Calculated properties

crystal, symmetry, case, method, calculated Eg^dir [eV]
CuTaN2, I41/amd, -, HSE06 hybrid DFT, 1.882
CaSnP2, I-42d, -, DSH, 2.215
RbBrF2, "P63/mmc, hexagonal", +2.25% shear deformation between [0001] and [1-100], HSE06 hybrid DFT, 4.628
Al3PAsSb, "C222, orthorhombic", "ε_[010] = -2%, uniaxial", evGW0@r2SCAN, 1.797
AcScSO6, P312, -, mTASK, 4.696
NaLiIn2Te4, "I-4, tetragonal", +1.5% shear deformation between [001] and [100], HSE06 hybrid DFT, 2.159
Cd2MgS3, "P63mc, hexagonal", -, DFT-LDA, 1.370
Au2Ga2Se3S, Pm, on the lattice of Au2Al2Se3S, DFT-LDA, 1.518